DFT results

| Crystal | Space group | System | Method | Remark | Result |
|---|---|---|---|---|---|
| rhombohedral FeLa<sub>2</sub>LiO<sub>6</sub> | R-3 | Ti dopant on a Fe site, 1-in-4 replacement | HSE06 hybrid DFT | not the ground state; doubtful | net spin moment of the cell 10 μB |
| trigonal Bi<sub>2</sub>AgPt | P-3m1 | - | PET-OMAD-S (machine-learned potential) | - | volume 23.8 Å³/atom |
| Ga<sub>3</sub>Zn<sub>6</sub>Sr<sub>2</sub> | - | (10-10)-oriented film, slab thickness of about 13 Å, indexed in the ordered cell, Ga atoms nearest the surface replaced with Al | HSE06 hybrid DFT | - | density of states within about 0.2 eV of the Fermi level 0.359 states/eV per atom |
| CdInAsS | R3m | Cu substituting for Cd, 1 in 7 | r2SCAN+rVV10 | - | substitution energy 1.51 eV |
| hexagonal Sn<sub>2</sub>Al<sub>3</sub>RhSc<sub>3</sub> | P-62m | (10-10)-oriented surface, d<sub>slab</sub> = 12.0 Å | HSE06 hybrid DFT | doubtful: it includes the strain energy of another functional's geometry | surface energy 1.13 J/m2 |
| AgGaOS | P21/c | (001) surface, 8.7 Å film | DFT (PBEsol) | - | surface energy 0.49 J/m2 |
| A15 V3Au | Pm-3n | Cr substituting for V, 1 in 24 | DFT (PBEsol) | - | lattice constant a 4.804 Å; mean distance from the doped site to its 14 nearest neighbours 2.782 Å; change in volume per atom -0.266 % |
| tetragonal Mo<sub>2</sub>Ta<sub>3</sub> | I4/mmm | Mn dopant on a Mo site, 1-in-10 replacement | r2SCAN meta-GGA | - | density of states within about 0.4 eV of the Fermi level 0.822 states/eV per atom |